Compound; Space group; Method; Result
GaAl3Sb4; P-43m; r²SCAN with spin–orbit coupling; "valence split off energy 0.67 eV; valence spin splitting 0.00 meV; conduction spin splitting 0.00 meV"
magnesium monoxide; Fm-3m; r²SCAN with spin–orbit coupling; "valence split off energy 0.037 eV; valence spin splitting 0.00 meV; valence spin splitting coefficient α 0.00 eV Å; conduction spin splitting 0.00 meV; conduction spin splitting coefficient α 0.00 eV Å"